Simulation summary

Within PBE0-D3(BJ)//ωB97M-V, the gas-phase reaction BiH2I → BiH + HI (remark: not checked against measurements; the products need a change of spin) is found to have an activation enthalpy at 298 K (one step) of 126.1 kJ/mol.
the reaction Ta(N(CH3)2)2(NH)* → Ta(N(CH3)2)2N* + H* on N-terminated ε-TaN(10-11) was studied in r2SCAN+rVV10//rev-vdW-DF2 (remark: this method puts whole depositions too far uphill), where its reaction energy (each species adsorbed separately) equals -0.86 eV.